formula; case; theory; remark; result
a single Mo adatom on one layer of pseudomorphic Nb on Mo(110); -; GGA-PBEsol; "the same calculation in r2SCAN+rVV10 missed its lab check on metal adatoms; the added element's arrangement is assumed"; adsorption energy from the free atom (negative if bound) -4.931 eV
gaseous SiH2(thf)⁻; doublet, in loosely held pieces, anion of: dihydrido(tetrahydrofuran)silicon; ωB97X-D3(BJ); -; "Hirshfeld charge on the Si atom -0.54 e; Hirshfeld spin population on the Si atom 0.87"
iPrOH adsorbed on amorphous SiO2 with 2.1 OSiMe3 and 2.1 OH per nm²; adsorbed without dissociation, 0.69/nm²; rev-vdW-DF2//r2SCAN+rVV10; "not checked against measurements; distant slab atoms move, so it may depend on the cell's size; one small patch, and a learned potential made the glass; the surface is metastable, as it has a lower form"; adsorption energy (negative if bound) -0.76 eV
gas-phase dissociative electron attachment e⁻ + SiMe3(Me-amd) → SiMe3⁻ + Me-amd; Me-amd: N,N'-dimethylacetamidinato; r2SCAN-D4//ωB97X-D3(BJ); not checked against measurements; thermochemical threshold energy at 0 K 3.05 eV
Si(100)-(2×1), with one H on each dimer atom; band of the wag of CH2 bonded to two C (one mode per cell) at the reacting site after the step Si-H* + Si(nPr)(OMe)3 → Si-Si(nPr)(OMe)2* + MeOH, 1.2 nm² cell; GGA-PBEsol; "not checked against measurements; the product may have lower forms; rough, from few k-points"; infrared intensity (per cell, summed over both in-plane directions) 5.0 km/mol
amorphous indium gallium zinc oxide (In:Ga:Zn = 1:2:1 in atomic ratio) with interstitial oxygen; local structure when q = 0: peroxide unit, one O bound to Ga/Zn at 1.89/2.09 Å, the other to Zn/In at 2.03/2.16 Å; HSE06 (relaxed in HSE06); "a learned potential made the glass; not checked against measurements, and a related check on crystals missed; one site in one model; a lower form of another sort isn't counted"; "transition level below conduction band (0/-1) 0.32 eV; transition level below conduction band (-1/-2) 1.99 eV; transition level above valence band (0/-1) 2.63 eV; transition level above valence band (-1/-2) 0.96 eV"
one Ne atom on free-standing pristine monolayer 1T-PtSe2; at the penetration transition state; r2SCAN+rVV10; bonds of the sheet break open; "harmonic wavenumber of the guest with the sheet held still (highest mode) 428 cm-1; harmonic wavenumber of the guest with the sheet held still (2nd highest mode) 174 cm-1"
rupture of the Si–O bond of SiH(SiH3)2-OH, a molecular model of silicon, by HF in aqueous medium; 3 extra explicit H2O, [etchant] = 1 M, associative pathway; LC-ωPBE-D3(BJ)/SMD//B3LYP-D4; this method missed its lab check; "Gibbs energy barrier at 25 °C (largest rise from the reactants or any minimum reached first) 60.2 kJ/mol; log10 of the Eyring rate per bond in s⁻¹ (25 °C, 1 mol/L of etchant) 2.2"
amorphous In-Ga oxide (In:Ga = 3:1); O atom (neighbours Ga at 1.81 Å (which has 4 O), Ga at 1.99 Å (5 O), In at 2.10 Å (6 O)), defect-free, quenched sample 2, 1 eV broadening, energy scale calibrated to ZnO's measured peak; r2SCAN with a full core hole; "not checked against measurements; a learned potential made the glass"; "peak cross-section of the O K-edge absorption (1st of 3 peaks) 0.93 Mb; peak cross-section of the O K-edge absorption (2nd of 3 peaks) 0.78 Mb; peak cross-section of the O K-edge absorption (3rd of 3 peaks) 0.79 Mb"
the reaction RuF* → Ru* + F* on Ru(0001) precovered with 9.8 NH per nm²; 1.02 nm² cell; r2SCAN+rVV10//rev-vdW-DF2; "this method puts whole depositions too far uphill; the layer rearranges into a higher form than its reference, and a lower one may exist"; reaction energy (each species adsorbed separately) 0.82 eV
an isolated pair of neutral Al and Tc atoms; lowest electronic state found, spin-unrestricted; scalar-relativistic r2SCAN; -; "expectation value of S² (0.2 Å apart) 2.00; expectation value of S² (0.25 Å apart) 2.00; expectation value of S² (0.3 Å apart) 2.00; expectation value of S² (0.35 Å apart) 2.00; expectation value of S² (0.4 Å apart) 0.00; expectation value of S² (0.45 Å apart) 0.00"
O2* → 2 O* on O-precovered Ir(111) (9.7 O/nm²); supercell area of 1.03 nm²; rev-vdW-DF2; "not checked against measurements; the layer rearranges into a higher form than its reference, and a lower one may exist; the search may have missed a lower arrangement of the layer"; reaction energy (each species adsorbed separately) -1.13 eV